HSE06 predicts that Ti2SiCrC4 [P3m1] has a magnetic moment of 0.25 μB/atom.
PBEsol+SOC predicts that the uranium oxide U3O8 [Cmmm] (initial structure: C222) (remark: doubtful) has a magnetic moment of 0.09 μB/atom.
vdW-DF predicts that C4H12Cl2CoN20 [P4nc] (at a pressure of 4 GPa) has a magnetic moment of 0.03 μB/atom.
PBEsol+SOC gives the barium cobalt oxide BaCoO2 [P4/nmm] (remark: not the ground state) a magnetic moment of 0.74 μB/atom.
PBEsol predicts that the Fe-Al compound Fe5Al3 [Im-3m] (+1% (001) biaxial strain) has a magnetic moment of 0.56 μB/atom.
r2SCAN+SOC predicts that the manganese rhodium selenide Mn2RhSe4 [C2/m] (up-up-down spin configuration) has a magnetic moment of 0.32 μB/atom.
r2SCAN+rVV10 gives Co4RuNi [P-6m2] a magnetic moment of 1.27 μB/atom.
r2SCAN gives the Cu-Rh-Co-Ni compound Cu2RhCo4Ni [P4/mmm] (with the lattice vectors of Ir2RhCo4Ni) a magnetic moment of 1.21 μB/atom.
PBEsol predicts that the Co-Al-Cu compound Co5AlCu [I4mm] has a magnetic moment of 0.95 μB/atom.
HSE06 predicts that Zn3PrBi2 [P-3m1] has a magnetic moment of 0.35 μB/atom.
r2SCAN gives the Mn-Ru-Pb compound MnRu4Pb3 [I4/mmm] (+1.6% (001) biaxial strain) a magnetic moment of 0.00 μB/atom.
r2SCAN gives the manganese cobalt silicide Mn2CoSi [F-43m] a magnetic moment of 2.10 μB/atom.
r2SCAN gives the strontium vanadium selenide Sr3V2Se7 [I4/mmm] (at a pressure of 1.5 GPa) a magnetic moment of 0.19 μB/atom.
LDA gives the Co-Sn compound Co8Sn [I4/mmm] (ferromagnetically ordered) a magnetic moment of 1.20 μB/atom.
MS-PBEl gives ordered V3Al0.5Ga0.5 [P-4m2] (-1% (001) biaxial strain) a magnetic moment of 0.33 μB/atom.
PBEsol gives EuRh2 [Fd-3m] a magnetic moment of 2.11 μB/atom.
LAK predicts that infinite-layer LaNiO2 (at a pressure of 5 GPa) has a magnetic moment of 0.24 μB/atom.
HSE12s predicts that Co3Si [Pm-3m] (spins alternating (111) planes) has a magnetic moment of 0.00 μB/atom.
PBEsol gives the Mn-Cu-Al compound Mn2CuAl5 [Amm2] a magnetic moment of 0.51 μB/atom.
PBEsol gives the Mn-Cu-Al compound Mn3CuAl4 [Pmmm] (-2.4% (001) biaxial strain) a magnetic moment of 0.61 μB/atom.
r2SCAN predicts that the iron zirconium fluoride FeZrF6 [P4/mmm] (P4/mmm-type order, 67% pairs of dissimilar atoms) has a magnetic moment of 0.50 μB/atom.
PBEsol gives the Mn-Pt-Pd-Ni compound Mn2PtPdNi2 [P4/mmm] (at a pressure of 2 GPa) a magnetic moment of 1.50 μB/atom.
HSE06 predicts that BaSrCrNbO6 [F-43m] (↑↓↑↓ spin stacking of (001) planes) has a magnetic moment of 0.00 μB/atom.
r2SCAN predicts that the Ni-Cu-Zn compound Ni6Cu2Zn [Fmmm] has a magnetic moment of 0.36 μB/atom.
r2SCAN predicts that FeCo5Al4 [P4/mmm] has a magnetic moment of 0.56 μB/atom.
PBEsol predicts that the Co-Fe-Ni compound CoFe3Ni4 [P4/mmm] has a magnetic moment of 1.47 μB/atom.
MN12-SX predicts that the strontium hafnium molybdenum oxide Sr2HfMoO6 [Fm-3m] (with the lattice vectors of Ba2HfMoO6) has a magnetic moment of 0.20 μB/atom.
PBEsol predicts that Sr2VInAl2S8 [P-42m] has a magnetic moment of 0.14 μB/atom.
BEEF-vdW predicts that Ba4CuO5 [I4/m] has a magnetic moment of 0.10 μB/atom.
r2SCAN predicts that the ruthenium cadmium phosphide Ru6Cd5P [Immm] has a magnetic moment of 0.37 μB/atom.
r2SCAN predicts that the manganese oxide Mn2O3 [R-3c] (remark: doubtful: this method may have relaxed the cell to another structure than the given one) has a magnetic moment of 0.40 μB/atom.
PBEsol+U predicts that VSnO4 [I41md] (spins up-up-down-down) has a magnetic moment of 0.00 μB/atom.